Calculated properties

amorphous In-Zn oxide (In:Zn = 1:1), O atom (bonded to 1 In and 2 Zn; 3.09 Å from the defect) at an O vacancy holding one H (charge +1; as H on metal; the missing O was bonded to 2 In and 1 Zn; nearest metals In at 2.0 Å, Zn at 2.1 Å, In at 2.2 Å, In at 3.1 Å and Zn at 3.7 Å) by LAK on r²SCAN geometries (remark: such values missed their lab check; a learned potential made the glass) -> NQCC C_Q for ¹⁷O 3.90 MHz